First-principles data

formula	symmetry	case	theory	remark	result
LaSr₃P₃	No. 198	CB electrons	r²SCAN+SOC	-	thermoelectric power (TEP) at 900 K with doping of 1e+18 per cubic centimetre -757 uV/K; thermoelectric power (TEP) at 900 K with doping of 1e+19 per cubic centimetre -561 uV/K; thermoelectric power (TEP) at 900 K with doping of 1e+20 per cubic centimetre -364 uV/K; thermoelectric power (TEP) at 900 K with doping of 1e+21 per cubic centimetre -177 uV/K
Y₂BaSi₃O₁₀	No. 11	positive charge carriers (holes)	r²SCAN+SOC	The holes are so heavy that they may hop rather than move in bands, which the calculation assumes	thermoelectric power (TEP) at 900 K with doping of 1e+18 per cubic centimetre 826 uV/K; thermoelectric power (TEP) at 900 K with doping of 1e+19 per cubic centimetre 628 uV/K; thermoelectric power (TEP) at 900 K with doping of 1e+20 per cubic centimetre 430 uV/K; thermoelectric power (TEP) at 900 K with doping of 1e+21 per cubic centimetre 232 uV/K
InNaSe₂	No. 166	CB electrons	r²SCAN+SOC	-	thermoelectric power (TEP) at 900 K with doping of 1e+18 per cubic centimetre -615 uV/K; thermoelectric power (TEP) at 900 K with doping of 1e+19 per cubic centimetre -418 uV/K; thermoelectric power (TEP) at 900 K with doping of 1e+20 per cubic centimetre -228 uV/K; thermoelectric power (TEP) at 900 K with doping of 1e+21 per cubic centimetre -83 uV/K
Ir3Ge7	Im-3m	holes	r²SCAN+SOC	The undoped crystal's own electrons and holes change the coefficient by 10 μV/K or more up to 10²¹ per cm³ at 300 K, up to 10²¹ at 600 K and up to 10²¹ at 900 K, and the second set's often at heavier doping and lower temperature too. Those values hang on the overlap, and on giving electrons and holes the same relaxation time. HSE06 gives these bands no gap	thermoelectric power (TEP) at 900 K with doping of 1e+18 per cubic centimetre 33 uV/K; thermoelectric power (TEP) at 900 K with doping of 1e+19 per cubic centimetre 33 uV/K; thermoelectric power (TEP) at 900 K with doping of 1e+20 per cubic centimetre 36 uV/K; thermoelectric power (TEP) at 900 K with doping of 1e+21 per cubic centimetre 44 uV/K
Bi₂ZnCaSr	No. 36	positive charge carriers (holes)	r²SCAN+SOC	The undoped crystal's own electrons and holes change the coefficient by 10 μV/K or more up to 10¹⁹ per cm³ at 300 K, up to 10²⁰ at 600 K and up to 10²⁰ at 900 K, and the second set's often at heavier doping and lower temperature too. Those values, of which some even have their sign reversed, hang on the overlap, and on giving electrons and holes the same relaxation time. r2SCAN can close a real gap. HSE06 gives these bands no gap	thermoelectric power (TEP) at 900 K with doping of 1e+18 per cubic centimetre -21 uV/K; thermoelectric power (TEP) at 900 K with doping of 1e+19 per cubic centimetre -13 uV/K; thermoelectric power (TEP) at 900 K with doping of 1e+20 per cubic centimetre 56 uV/K; thermoelectric power (TEP) at 900 K with doping of 1e+21 per cubic centimetre 46 uV/K
Ag₅LaBa₂Se₆	No. 12	positive charge carriers (holes)	r²SCAN+SOC	-	thermoelectric power (TEP) at 900 K with doping of 1e+18 per cubic centimetre 659 uV/K; thermoelectric power (TEP) at 900 K with doping of 1e+19 per cubic centimetre 462 uV/K; thermoelectric power (TEP) at 900 K with doping of 1e+20 per cubic centimetre 272 uV/K; thermoelectric power (TEP) at 900 K with doping of 1e+21 per cubic centimetre 125 uV/K
AlCd₂AgS₄	No. 121	CB electrons	r²SCAN+SOC	-	thermoelectric power (TEP) at 900 K with doping of 1e+18 per cubic centimetre -439 uV/K; thermoelectric power (TEP) at 900 K with doping of 1e+19 per cubic centimetre -247 uV/K; thermoelectric power (TEP) at 900 K with doping of 1e+20 per cubic centimetre -93 uV/K
Y₂OS₂	No. 14	CB electrons	HSE06+SOC	-	thermoelectric power (TEP) at 900 K with doping of 1e+18 per cubic centimetre -790 uV/K; thermoelectric power (TEP) at 900 K with doping of 1e+19 per cubic centimetre -592 uV/K; thermoelectric power (TEP) at 900 K with doping of 1e+20 per cubic centimetre -393 uV/K; thermoelectric power (TEP) at 900 K with doping of 1e+21 per cubic centimetre -193 uV/K
NbO(AsO4)	P4/n	electrons	HSE06+SOC	-	thermoelectric power (TEP) at 900 K with doping of 1e+18 per cubic centimetre -662 uV/K; thermoelectric power (TEP) at 900 K with doping of 1e+19 per cubic centimetre -464 uV/K; thermoelectric power (TEP) at 900 K with doping of 1e+20 per cubic centimetre -269 uV/K; thermoelectric power (TEP) at 900 K with doping of 1e+21 per cubic centimetre -93 uV/K
AlCsO₂	No. 227	positive charge carriers (holes)	r²SCAN+SOC	-	thermoelectric power (TEP) at 900 K with doping of 1e+18 per cubic centimetre 840 uV/K; thermoelectric power (TEP) at 900 K with doping of 1e+19 per cubic centimetre 642 uV/K; thermoelectric power (TEP) at 900 K with doping of 1e+20 per cubic centimetre 444 uV/K; thermoelectric power (TEP) at 900 K with doping of 1e+21 per cubic centimetre 245 uV/K
Hf₃O₃N₂	No. 36	positive charge carriers (holes)	HSE06+SOC	-	thermoelectric power (TEP) at 900 K with doping of 1e+18 per cubic centimetre 800 uV/K; thermoelectric power (TEP) at 900 K with doping of 1e+19 per cubic centimetre 602 uV/K; thermoelectric power (TEP) at 900 K with doping of 1e+20 per cubic centimetre 404 uV/K; thermoelectric power (TEP) at 900 K with doping of 1e+21 per cubic centimetre 206 uV/K
RhYTeO₆	No. 163	CB electrons	r²SCAN+SOC	-	thermoelectric power (TEP) at 900 K with doping of 1e+18 per cubic centimetre -848 uV/K; thermoelectric power (TEP) at 900 K with doping of 1e+19 per cubic centimetre -650 uV/K; thermoelectric power (TEP) at 900 K with doping of 1e+20 per cubic centimetre -451 uV/K; thermoelectric power (TEP) at 900 K with doping of 1e+21 per cubic centimetre -252 uV/K